Calculated properties

* PbB$_2$F$_8$ (P$\bar{3}$m1, No. 164): r2SCAN+rVV10 E$_f$ -2.97 eV per atom
* K2FeRuO6 (R3m), -0.5% uniaxial strain along [0001]: OFR2 magnetization M 0.16 μB/atom
* In$_2$Ga$_3$P$_4$Sb (Cm, No. 8): DFT-r2SCAN volume 23.9 Å^3/atom
* ScCo$_2$NbO$_6$ (R3, No. 146): PBE+U volume 11.4 Å^3/atom